amorphous SiO2 with 4.1 OH per nm², reaction [C4H10O2Si]H* + RuO4 → [C4H10O2Si]ORuO2(OH)* at a full inhibitor layer of butyltrihydroxysilane (bound by Si(nBu)(OH)3 + H* → SiC4H11O2* + H2O; 2.8 per nm²), 1.45 nm² cell, gas at 10 Pa / transition-state theory on r²SCAN+rVV10 (remark: not checked against measurements; one patch of a glass that a learned potential made; the slab has a lower form; with estimated vibrations) / Arrhenius activation energy of the reaction from the adsorbed state (250 °C): 1.06 eV / log10 of the prefactor of the reaction from the adsorbed state in s⁻¹ (250 °C): 12.3 / log10 of the rate constant of the reaction from the adsorbed state in s⁻¹ (250 °C): 2.1 / log10 of the reverse rate constant in s⁻¹ (250 °C): -0.9 / log10 of the forward rate per site in s⁻¹, ignoring the reverse reaction (250 °C): -5.6
amorphous MoO3 with 4.1 OH/nm² (model of the native oxide on Mo), reaction O-H* + MoO2Cl2 → O-MoO2Cl* + HCl at a full inhibitor layer of butylphosphonic acid (bound by BuPO3H2 + OH* → PC4H10O3* + H2O; 3.4 per nm²), less one molecule per cell,, cell footprint 1.46 nm², gas pressure set to 10 Pa / transition-state theory on rev-vdW-DF2//r²SCAN+rVV10 (remark: not checked against measurements; from a constrained structure, not a true saddle; one patch of a glass that a learned potential made; the products lie above the transition state; the reference layer relaxed to a lower form; with estimated vibrations) / Arrhenius activation energy of the reaction from the adsorbed state (400 °C): 0.66 eV / log10 of the rate constant of the reaction from the adsorbed state in s⁻¹ (400 °C): 8.3 / log10 of the reaction probability per collision (400 °C): -5.9